[HSE06] GaMnB [Cmmm, #65], (100) facet, film thickness 8.4 Å: workfunction = 4.33 eV
[GAM] InRuZr6 [R-3, #148], (10-10) facet, film thickness 7.0 Å: workfunction = 3.57 eV
[LDA] Ru3Ta2 [I4/mmm, #139], (110) facet, film thickness 4.5 Å: workfunction = 4.42 eV
[LDA] PdRhBaSb2, slab model of the (100) surface, thickness ≈ 9 Å, indices referred to the ordered cell, Ir substituted for the outermost Rh: workfunction = 4.08 eV
[HSE06+D3(BJ)] TaZr3Te8 [R-3m, #166], two-dimensional crystal, layer count 2: workfunction = 4.71 eV
[PBEsol] Ni4Co [C2/m, #12], (100) facet, film thickness 10.6 Å: workfunction = 4.90 eV
[PBEsol] SmOBr [P4/nmm], (100) surface, 7.8 Å film: workfunction = 5.10 eV
[PBEsol] Cu2UAs2 [P-3m1, #164], (11-20) facet, film thickness 8.0 Å: workfunction = 3.91 eV
[HSE06] GaPdSc, slab model of the (001) surface, thickness ~8 Å, Al replacing the outermost Ga atoms: workfunction = 4.24 eV
[r2SCAN] Ba4Ag2N [P21/m], (010) surface, 3.8 Å film (remark: doubtful: the cells may differ in a second way, such as a distortion that only some of them made, so their differences needn't come from the stated change): workfunction = 2.32 eV
[r2SCAN] AlB2-type Zn2Sc, (11-20) facet, film thickness 6.4 Å: workfunction = 4.24 eV
[HSE06] CoNi2Cu2Al5 [P4mm], (110) surface, 8.2 Å film (remark: doubtful): workfunction = 4.72 eV
[r2SCAN] BiIn2Sr [Pmmn, #59], (100) facet, film thickness 7.3 Å (remark: doubtful): workfunction = 2.57 eV
[optB86b-vdW] U2RhC2 [I4/mmm], (001) surface, 12.3 Å film: workfunction = 3.26 eV
[PBEsol] W8V [I4/mmm, #139], (100) facet, film thickness 14.1 Å: workfunction = 4.33 eV
[HSE06] Pd2Co [C2/m, #12], (100) facet, film thickness 9.7 Å: workfunction = 4.48 eV